First-principles data

low-density a-InGaZnO4 (ρ = 5.24 g/cm³), In atom (bonded to 5 O at 2.01 to 2.30 Å), quenched sample no. 6, free of defects; r2SCAN with semicore states (remark: such values missed their lab check, which had only other elements; a learned potential made the glass); quadrupole coupling C_Q of ¹¹⁵In -353 MHz